Relaxed structures from a DFT study of a Ge dangling bond (backed by two Si and one Ge) near the interface of SiO2 on relaxed Si0.25Ge0.75(001)

They can include metastable forms and reference structures, such as a clean host or a free molecule. Learned potentials proposed many of the starting structures, and made any amorphous part.

A reaction's end (ClGe70H4O72Si66, net moment 1 μB), relaxed in r2SCAN:
213
Lattice="11.2212 0 0 0 11.2212 0 0.0683 0.5976 30.4881" pbc="T T T"
O 10.621 5.514 0.092
O 11.158 0.33 0.329
O 5.383 9.306 0.434
O 3.585 11.132 0.419
Ge 6.688 1.179 0.476
Ge 1.691 7.421 0.463
Si 4.804 4.827 0.695
Si 6.687 6.388 0.707
Si 0.987 1.497 0.808
Si 10.099 10.387 0.797
Si 9.643 4.482 0.877
Si 5.892 8.38 1.693
Si 2.779 0.381 1.802
Ge 5.685 2.942 1.902
Ge 2.92 5.818 1.856
Ge 0.114 8.652 1.927
Ge 8.358 0.194 2.007
Ge 11.055 3.033 2.105
Ge 8.327 5.76 2.297
Ge 4.191 1.611 3.306
Ge 1.467 4.411 3.312
Ge 4.312 7.271 3.264
Ge 7.06 9.827 3.297
Ge 1.595 10.029 3.289
Ge 9.879 7.281 3.393
Ge 9.718 1.593 3.507
Ge 7.029 4.199 3.561
Ge 0.052 0.136 4.725
Ge 5.603 0.093 4.665
Si 2.843 3.012 4.731
Si 2.928 8.628 4.721
Ge 0.044 5.794 4.753
Ge 5.585 5.752 4.765
Si 8.492 8.619 4.797
Si 8.447 2.947 4.968
Ge 1.452 1.601 6.107
Si 4.191 4.37 6.147
Ge 1.487 7.23 6.1
Ge 7.078 7.174 6.116
Si 4.244 9.98 6.13
Si 9.87 9.983 6.147
Ge 7.008 1.494 6.168
Si 9.874 4.389 6.177
Ge 2.86 0.164 7.519
Ge 0.044 2.991 7.54
Ge 5.601 2.967 7.529
Ge 2.837 5.78 7.536
Ge 0.043 8.601 7.536
Ge 5.649 8.6 7.511
Ge 8.474 5.773 7.552
Ge 8.478 11.351 7.555
Ge 4.239 7.204 8.948
Ge 4.217 1.584 8.986
Ge 9.857 1.583 8.964
Ge 7.064 4.341 8.956
Ge 1.455 4.367 8.974
Ge 9.847 7.202 8.979
Ge 1.467 9.982 8.973
Ge 7.067 9.957 8.97
Ge 5.625 5.76 10.349
Si 2.857 3.002 10.371
Si 8.485 2.977 10.351
Ge 11.235 5.747 10.372
Si 2.872 8.594 10.362
Si 8.449 8.594 10.365
Ge 0.04 11.386 10.387
Ge 5.652 11.381 10.374
Si 9.843 4.334 11.742
Si 4.224 4.376 11.737
Ge 1.467 7.165 11.728
Ge 7.045 7.188 11.741
Si 4.251 9.969 11.729
Si 9.82 9.971 11.708
Ge 1.478 1.62 11.773
Ge 7.097 1.605 11.753
Ge 5.669 3.057 13.12
Ge 8.452 5.73 13.104
Ge 11.197 8.556 13.054
Ge 2.921 11.395 13.126
Ge 8.497 11.374 13.149
Ge 0.037 3.021 13.192
Ge 2.839 5.724 13.176
Ge 5.599 8.578 13.16
Ge 1.406 9.963 14.392
Ge 4.354 1.621 14.55
Ge 9.85 7.1 14.52
Ge 7.094 9.934 14.544
Ge 9.86 1.603 14.598
Ge 7.034 4.46 14.627
Ge 4.159 7.187 14.61
Ge 1.461 4.357 14.707
Si 8.515 8.538 15.891
Si 2.68 8.601 15.891
Ge 0.094 11.357 15.924
Si 2.903 2.889 16.02
Si 8.449 3.015 15.952
Ge 5.772 11.381 15.97
Ge 0.038 5.839 16.126
Ge 5.62 5.915 16.085
Ge 3.782 10.381 16.997
Si 2.052 0.872 17.09
Si 10.309 9.523 17.069
Si 0.844 7.876 17.24
Si 7.242 1.555 17.319
Si 4.34 4.297 17.328
Ge 9.889 4.245 17.436
Si 7.067 7.409 17.395
O 8.453 0.9 18.249
O 3.463 5.18 18.447
O 7.748 6.342 18.404
O 6.459 8.565 18.412
Si 5.573 2.65 18.528
H 3.971 10.023 18.466
O 9.874 9.914 18.615
O 1.873 0.821 18.755
O 1.001 7.816 18.9
O 4.419 1.555 18.965
Si 8.88 5.524 19.215
Si 8.997 11.059 19.345
O 1.013 5.314 19.424
O 2.383 3.108 19.628
Si 2.478 4.694 19.638
Si 2.959 1.615 19.665
O 9.987 6.584 19.759
O 6.191 3.204 19.92
Si 0.369 6.718 19.914
Si 6.62 9.167 19.911
O 7.675 10.385 19.994
H 10.968 2.825 20.135
O 9.949 0.576 20.448
O 5.178 9.705 20.448
O 8.127 4.864 20.495
Si 6.689 4.301 20.977
O 5.577 5.475 21.033
O 7.114 8.027 20.973
O 2.991 5.121 21.098
O 3.115 1.103 21.174
O 3.913 7.536 21.238
Cl 10.933 3.36 21.302
O 0.721 7.046 21.451
Si 4.197 6.004 21.673
Si 4.376 9.019 21.689
Si 10.52 11.435 21.936
O 3.096 9.888 22.127
O 10.089 9.887 22.108
O 0.904 11.483 22.198
Si 2.517 11.395 22.347
O 6.83 3.538 22.383
Si 6.901 8.03 22.585
O 5.486 8.8 22.88
Si 0.494 6.826 23.033
O 9.759 1.096 23.052
O 6.901 6.519 23.146
O 4.182 5.848 23.28
O 8.088 8.774 23.347
O 11.07 5.392 23.396
Si 9.651 9.101 23.438
O 10.634 7.859 23.607
O 3.069 0.662 23.789
O 1.892 7.015 23.816
Si 6.52 3.091 23.899
O 5.138 2.273 24.03
O 9.876 3.372 24.348
Si 9.257 1.9 24.355
O 7.654 2.048 24.371
Si 3.191 6.321 24.474
Si 10.14 4.921 24.633
Si 7.172 5.939 24.639
O 9.786 9.979 24.749
Si 4.05 1.401 24.848
O 6.504 4.463 24.781
O 8.771 5.771 24.793
O 2.793 5.026 25.338
O 3.944 7.399 25.409
O 9.707 1.143 25.714
O 3.154 2.443 25.689
O 6.551 7.018 25.694
O 4.745 11.598 25.914
O 10.963 5.089 26.005
Si 10.227 10.861 25.982
O 0.622 10.834 26.117
Si 3.204 3.885 26.395
Si 5.199 7.607 26.412
O 5.221 9.174 26.841
O 4.648 4.185 27.054
Si 4.51 10.602 27.189
O 9.587 10.213 27.322
O 2.906 10.449 27.368
Si 1.426 11.046 27.51
O 2.176 3.867 27.617
Si 10.73 5.075 27.593
O 5.007 6.716 27.752
O 1.339 1.39 27.858
O 9.228 5.592 27.932
O 10.943 3.568 28.191
Si 5.236 5.168 28.188
O 0.581 6.115 28.238
O 6.799 4.765 28.311
Si 1.187 2.889 28.412
O 5.052 11.184 28.623
Si 10.3 9.733 28.688
O 0.637 10.213 28.657
O 10.331 8.143 28.919
Si 8.067 5.439 29.043
Si 0.197 7.068 29.497
O 4.519 4.982 29.627
H 7.446 2.323 29.721
O 7.533 6.841 29.709
O 9.495 10.419 29.905
O 1.594 2.88 29.968
O 8.663 4.485 30.232
Si 5.11 11.35 30.261
H 2.762 9.037 30.413

A reaction's end (ClGe70H4O72Si66, net moment 1 μB), relaxed in r2SCAN:
213
Lattice="11.2212 0 0 0 11.2212 0 0.0683 0.5976 30.4881" pbc="T T T"
O 10.612 5.541 0.1
O 11.151 0.33 0.352
Ge 1.684 7.426 0.45
O 5.376 9.312 0.446
O 3.582 11.14 0.426
Ge 6.686 1.177 0.477
Si 4.802 4.825 0.696
Si 6.69 6.39 0.708
Si 0.977 1.502 0.82
Si 10.093 10.384 0.806
Si 9.644 4.493 0.872
Si 5.891 8.383 1.696
Si 2.777 0.385 1.808
Ge 5.687 2.943 1.907
Ge 2.915 5.823 1.851
Ge 0.117 8.649 1.933
Ge 8.353 0.198 2.016
Ge 11.048 3.044 2.115
Ge 8.327 5.762 2.303
Ge 4.193 1.614 3.309
Ge 1.47 4.416 3.312
Ge 4.308 7.271 3.261
Ge 7.064 9.827 3.302
Ge 1.595 10.029 3.289
Ge 9.88 7.28 3.394
Ge 9.714 1.598 3.51
Ge 7.031 4.2 3.563
Ge 0.057 0.141 4.732
Ge 5.607 0.095 4.675
Si 2.847 3.016 4.739
Si 2.93 8.63 4.729
Ge 0.048 5.796 4.762
Ge 5.586 5.759 4.771
Si 8.495 8.619 4.806
Si 8.446 2.95 4.981
Ge 1.46 1.601 6.111
Si 4.2 4.37 6.15
Ge 1.495 7.23 6.104
Ge 7.086 7.171 6.121
Si 4.251 9.979 6.132
Si 9.878 9.983 6.149
Ge 7.014 1.492 6.176
Si 9.882 4.387 6.178
Ge 2.871 0.164 7.532
Ge 5.608 2.969 7.548
Ge 5.657 8.6 7.525
Ge 0.054 2.992 7.554
Ge 2.848 5.782 7.552
Ge 8.484 5.77 7.567
Ge 0.052 8.602 7.551
Ge 8.488 11.349 7.569
Ge 4.231 1.579 8.997
Ge 9.868 1.582 8.97
Ge 7.08 4.337 8.967
Ge 1.469 4.364 8.982
Ge 4.254 7.201 8.957
Ge 9.864 7.196 8.987
Ge 1.482 9.979 8.981
Ge 7.08 9.952 8.979
Si 2.87 3.001 10.392
Si 8.5 2.971 10.376
Ge 0.033 5.747 10.399
Ge 5.643 5.761 10.372
Si 2.886 8.591 10.383
Si 8.463 8.587 10.382
Ge 0.055 11.388 10.403
Ge 5.668 11.376 10.397
Si 4.249 4.368 11.748
Ge 1.5 7.154 11.749
Si 4.27 9.961 11.746
Si 9.845 9.96 11.71
Ge 1.493 1.617 11.787
Ge 7.12 1.59 11.773
Si 9.861 4.33 11.76
Ge 7.067 7.183 11.761
Ge 5.694 3.053 13.142
Ge 8.469 5.725 13.135
Ge 11.218 8.55 13.071
Ge 2.94 11.394 13.148
Ge 0.058 3.02 13.222
Ge 2.877 5.714 13.211
Ge 5.617 8.571 13.192
Ge 8.525 11.353 13.173
Ge 1.433 9.954 14.404
Ge 9.887 7.095 14.53
Ge 4.373 1.619 14.568
Ge 9.879 1.59 14.615
Ge 7.123 9.913 14.571
Ge 1.483 4.363 14.734
Ge 7.053 4.439 14.653
Ge 4.201 7.172 14.655
Si 8.536 8.503 15.913
Si 2.706 8.596 15.91
Ge 0.122 11.347 15.94
Si 8.489 3.026 15.963
Ge 5.797 11.381 15.98
Si 2.924 2.887 16.05
Ge 0.037 5.832 16.141
Ge 5.666 5.891 16.136
Ge 3.816 10.376 17.005
Si 2.083 0.864 17.114
Si 10.327 9.508 17.068
Si 0.862 7.874 17.25
Si 7.266 1.56 17.32
Si 4.359 4.289 17.374
Ge 9.981 4.167 17.478
Si 7.23 7.247 17.464
H 11.075 3.096 17.695
O 8.47 0.869 18.217
O 8.028 6.109 18.243
O 3.503 5.134 18.526
O 6.579 8.376 18.48
H 4.037 10.013 18.467
Si 5.611 2.661 18.557
O 9.892 9.901 18.604
O 1.921 0.796 18.769
O 1.019 7.871 18.903
O 4.43 1.609 19.024
Si 9.008 11.044 19.334
Si 9.049 5.329 19.401
O 1.038 5.387 19.362
Si 2.952 1.641 19.697
O 2.315 3.105 19.664
Si 2.436 4.688 19.674
O 10.01 6.629 19.738
O 6.296 3.248 19.895
Si 0.378 6.76 19.913
Si 6.671 9.093 19.932
O 7.675 10.357 19.953
O 9.958 0.548 20.432
O 5.197 9.607 20.416
O 7.881 5.234 20.549
Cl 10.142 3.723 20.647
Si 6.619 4.384 20.994
O 5.391 5.424 21.049
O 7.172 8.025 21.046
O 3.116 1.137 21.207
O 2.845 5.12 21.17
O 3.827 7.53 21.294
O 0.741 7.091 21.453
Si 4.068 5.992 21.727
Si 4.372 8.998 21.685
Si 10.517 11.44 21.919
O 3.125 9.914 22.116
O 10.002 9.924 22.143
O 0.905 11.441 22.175
O 6.763 3.578 22.382
Si 2.515 11.4 22.352
Si 6.886 8.014 22.635
O 5.47 8.795 22.887
O 9.844 1.188 23.015
Si 0.483 6.855 23.025
O 6.828 6.499 23.182
O 4.113 5.837 23.334
O 11.07 5.418 23.388
O 8.058 8.735 23.446
Si 9.614 9.109 23.467
O 10.623 7.887 23.602
O 3.041 0.667 23.809
Si 6.516 3.088 23.887
O 1.859 7.058 23.854
O 5.131 2.275 24.051
Si 9.264 1.934 24.316
O 7.655 2.02 24.294
O 9.829 3.42 24.377
Si 3.138 6.345 24.519
Si 10.128 4.963 24.613
Si 7.159 5.927 24.662
O 6.541 4.432 24.82
O 8.766 5.826 24.796
O 9.773 9.993 24.773
Si 4.031 1.413 24.854
O 2.732 5.059 25.397
O 3.915 7.41 25.453
O 9.704 1.175 25.685
O 3.14 2.463 25.698
O 6.527 6.991 25.733
O 4.719 11.608 25.93
O 10.953 5.123 25.994
Si 10.216 10.9 25.982
O 0.612 10.86 26.134
Si 3.19 3.901 26.409
Si 5.184 7.609 26.436
O 5.217 9.18 26.86
O 4.643 4.21 27.05
Si 4.497 10.604 27.192
O 9.576 10.272 27.338
O 2.895 10.445 27.392
Si 1.418 11.054 27.523
Si 10.725 5.084 27.575
O 2.194 3.868 27.66
O 4.994 6.735 27.795
O 1.343 1.395 27.891
O 9.225 5.599 27.936
O 10.942 3.578 28.18
Si 5.226 5.179 28.193
O 0.573 6.118 28.241
O 6.788 4.772 28.329
Si 1.182 2.898 28.423
O 5.043 11.189 28.631
Si 10.288 9.752 28.686
O 0.627 10.223 28.674
O 10.319 8.158 28.905
Si 8.065 5.444 29.041
Si 0.18 7.081 29.483
O 4.513 4.971 29.637
H 7.45 2.329 29.73
O 7.54 6.848 29.718
O 9.486 10.414 29.922
O 1.566 2.897 29.989
O 8.663 4.492 30.235
Si 5.103 11.351 30.261
H 2.761 9.046 30.42

A reaction's end (ClGe70H3O72Si66), relaxed in r2SCAN:
212
Lattice="11.2212 0 0 0 11.2212 0 0.0683 0.5976 30.4881" pbc="T T T"
O 10.584 5.562 0.103
O 11.142 0.315 0.352
O 3.578 11.123 0.439
Ge 6.679 1.173 0.498
Ge 1.678 7.423 0.479
O 5.377 9.298 0.46
Si 4.802 4.819 0.709
Si 6.688 6.38 0.719
Si 0.975 1.485 0.808
Si 10.088 10.371 0.825
Si 9.644 4.493 0.889
Si 5.889 8.369 1.714
Si 2.766 0.376 1.817
Ge 5.675 2.936 1.924
Ge 2.913 5.814 1.865
Ge 8.348 0.187 2.028
Ge 0.105 8.643 1.956
Ge 11.057 3.035 2.105
Ge 8.316 5.748 2.318
Ge 4.178 1.603 3.324
Ge 1.462 4.407 3.327
Ge 4.304 7.262 3.28
Ge 7.052 9.819 3.319
Ge 1.586 10.025 3.311
Ge 9.866 7.271 3.415
Ge 9.715 1.595 3.514
Ge 7.016 4.192 3.584
Ge 0.041 0.134 4.742
Si 2.919 8.621 4.739
Ge 5.591 11.305 4.684
Si 2.833 3.005 4.751
Ge 5.572 5.744 4.787
Ge 0.034 5.784 4.771
Si 8.482 8.611 4.819
Si 8.44 2.94 4.983
Ge 1.441 1.594 6.127
Ge 1.476 7.222 6.118
Ge 7.066 7.168 6.138
Ge 7 1.487 6.184
Si 4.178 4.362 6.169
Si 9.862 4.382 6.196
Si 4.233 9.972 6.151
Si 9.86 9.979 6.167
Ge 2.849 0.155 7.54
Ge 5.591 2.958 7.548
Ge 5.636 8.592 7.534
Ge 0.03 2.982 7.559
Ge 2.822 5.771 7.558
Ge 8.461 5.764 7.574
Ge 0.032 8.593 7.555
Ge 8.465 11.344 7.575
Ge 4.207 1.576 9.007
Ge 9.843 1.576 8.985
Ge 7.051 4.332 8.979
Ge 1.435 4.358 8.995
Ge 4.225 7.195 8.969
Ge 9.834 7.196 9
Ge 1.456 9.971 8.995
Ge 7.054 9.951 8.993
Si 2.839 2.992 10.387
Si 8.472 2.969 10.376
Ge 11.215 5.736 10.397
Ge 5.608 5.75 10.37
Si 2.859 8.582 10.387
Si 8.435 8.588 10.388
Ge 0.025 11.376 10.405
Ge 5.641 11.373 10.399
Si 9.807 9.966 11.732
Ge 1.463 1.608 11.791
Ge 7.088 1.598 11.782
Si 9.819 4.328 11.776
Si 4.2 4.366 11.754
Ge 1.45 7.15 11.752
Ge 7.029 7.18 11.76
Si 4.24 9.96 11.752
Ge 5.642 3.049 13.136
Ge 8.419 5.724 13.14
Ge 11.182 8.546 13.073
Ge 2.905 11.382 13.145
Ge 11.242 3.005 13.211
Ge 2.821 5.709 13.205
Ge 5.59 8.568 13.183
Ge 8.492 11.37 13.183
Ge 1.392 9.949 14.41
Ge 9.832 7.099 14.54
Ge 4.343 1.604 14.566
Ge 9.864 1.595 14.642
Ge 4.14 7.181 14.629
Ge 7.092 9.918 14.568
Ge 1.449 4.322 14.734
Ge 6.968 4.464 14.657
Si 8.383 3.003 15.939
Si 8.514 8.535 15.932
Si 2.668 8.592 15.905
Si 2.9 2.859 16.048
Ge 0.115 11.34 15.957
Ge 5.754 11.359 15.976
Ge 11.254 5.839 16.117
Ge 5.559 5.925 16.15
Ge 3.782 10.36 17.023
Si 2.071 0.856 17.142
Si 10.318 9.519 17.115
Si 7.205 1.537 17.321
Si 0.847 7.844 17.26
Si 4.262 4.298 17.396
Ge 9.754 4.329 17.421
Si 7.037 7.43 17.433
Cl 11.031 2.746 18.231
O 8.382 0.866 18.273
O 7.695 6.346 18.447
O 6.468 8.606 18.447
Si 5.581 2.685 18.536
O 3.288 5.07 18.516
H 4.005 9.985 18.483
O 9.891 9.938 18.654
O 1.942 0.792 18.809
O 1.054 7.704 18.905
O 4.433 1.614 19.02
Si 8.852 5.579 19.266
Si 9.003 11.082 19.38
O 0.897 5.226 19.687
Si 2.994 1.581 19.756
Si 2.387 4.622 19.791
O 9.962 6.655 19.768
O 2.362 3.04 19.932
O 6.332 3.211 19.874
Si 0.345 6.72 19.981
Si 6.64 9.18 19.959
O 7.714 10.377 20.07
O 9.961 0.612 20.47
O 5.204 9.717 20.516
O 8.174 4.9 20.576
Si 6.73 4.284 20.995
O 5.569 5.408 21.033
O 7.124 8.001 20.984
O 3.249 0.965 21.211
O 2.969 5.162 21.189
O 3.994 7.52 21.281
O 0.67 7.19 21.487
Si 4.231 5.984 21.718
Si 4.428 9.001 21.757
Si 10.573 11.471 21.936
O 3.126 9.814 22.239
O 10.087 9.952 22.169
O 0.966 11.473 22.166
O 6.842 3.492 22.385
Si 2.569 11.337 22.392
Si 6.944 7.985 22.599
O 5.556 8.789 22.932
O 9.923 1.244 23.027
O 6.9 6.468 23.144
Si 0.519 6.918 23.069
O 4.248 5.832 23.329
O 8.174 8.656 23.35
O 11.028 5.5 23.372
Si 9.683 9.147 23.497
O 10.781 8.014 23.749
O 3.09 0.643 23.832
O 1.951 6.996 23.795
Si 6.573 3.05 23.91
O 5.189 2.24 24.063
O 7.722 2.002 24.341
Si 9.334 1.962 24.346
O 9.848 3.47 24.347
Si 3.221 6.302 24.493
Si 10.143 5.008 24.634
Si 7.181 5.927 24.652
O 6.585 4.421 24.797
O 8.783 5.86 24.829
O 9.652 10.086 24.776
Si 4.086 1.384 24.876
O 2.797 5.005 25.343
O 3.932 7.385 25.454
O 9.817 1.233 25.712
O 3.19 2.433 25.707
O 6.53 6.995 25.696
O 4.778 11.586 25.946
O 10.987 5.153 25.998
Si 10.224 10.918 25.996
O 0.618 10.782 26.106
Si 3.224 3.877 26.406
Si 5.199 7.595 26.438
O 5.23 9.162 26.866
O 4.667 4.196 27.056
Si 4.519 10.588 27.211
O 9.584 10.302 27.351
O 2.91 10.441 27.362
Si 1.427 11.033 27.493
O 2.198 3.855 27.63
Si 10.742 5.088 27.586
O 1.329 1.386 27.806
O 5.026 6.716 27.788
O 9.238 5.594 27.936
O 10.95 3.567 28.149
Si 5.25 5.162 28.207
O 6.812 4.757 28.326
O 0.591 6.104 28.268
Si 1.184 2.874 28.389
Si 10.303 9.757 28.692
O 0.642 10.233 28.666
O 5.045 11.168 28.65
O 10.345 8.158 28.87
Si 8.081 5.436 29.052
Si 0.187 7.085 29.498
O 4.527 4.961 29.64
H 7.435 2.321 29.743
O 7.543 6.834 29.724
O 9.495 10.393 29.932
O 1.57 2.843 29.951
O 8.68 4.479 30.238
Si 5.104 11.34 30.286
H 2.752 9.044 30.441
